| Formula | Space group | Case | Functional | Remark | Result |
|---|---|---|---|---|---|
| strontium titanium tin oxide Sr<sub>2</sub>TiSnO<sub>6</sub> | I4/m | +1% uniaxial deformation along [001] | GGA-PBE | doubtful | hole effective mass (harmonic mean over directions) 1.786 m0 |
| ordered Si<sub>2.5</sub>Ge<sub>0.5</sub>N<sub>4</sub> | Cc | -0.8% uniaxial deformation along [100] | GGA-PBEsol | - | hole effective mass (harmonic mean over directions) 1.416 m0; energy relative to the unstrained structure 0.694 meV/atom; axial stress under uniaxial loading (tensile positive) -2.449 GPa |
| Ta<sub>3</sub>SbO<sub>10</sub> | Pmm2 | +1.2% uniaxial deformation along [001] | optB88-vdW | - | hole effective mass (harmonic mean over directions) 2.123 m0 |
| defect chalcopyrite CdAl<sub>2</sub>Te<sub>4</sub> | - | (001)-plane biaxial strain: +3% | r2SCAN+rVV10 | - | hole effective mass (harmonic mean over directions) 0.332 m0 |
| ordered Sn<sub>0.25</sub>Ge<sub>0.75</sub>Te | Cm | biaxially strained by -1.5% in the (001) plane, cell otherwise fixed | r²SCAN | - | hole effective mass (harmonic mean over directions) 0.145 m0 |
| Cd<sub>2</sub>Zn<sub>3</sub>S<sub>3</sub>Se<sub>2</sub> | R3m | - | WC | - | hole effective mass (harmonic mean over directions) 0.347 m0; Voigt–Reuss–Hill shear modulus 20.07 GPa; Young's modulus (Voigt–Reuss–Hill average) 54.18 GPa; second-order elastic constant C<sub>11</sub> 88.25 GPa; second-order elastic constant C<sub>12</sub> 45.59 GPa |
| indium gallium aluminum nitride (InGaAl4N6) | Cm, No. 8 | -3% equibiaxial strain in (010) | GGA-PBE | - | hole effective mass (harmonic mean over directions) 0.621 m0; energy relative to the unstrained structure 23.53 meV/atom; average of the two in-plane principal stresses (tension taken as positive) -10.64 GPa |
| strontium calcium tin oxide SrCaSn<sub>2</sub>O<sub>6</sub> | I-42m | - | LDA | doubtful | hole effective mass (harmonic mean over directions) 1.599 m0 |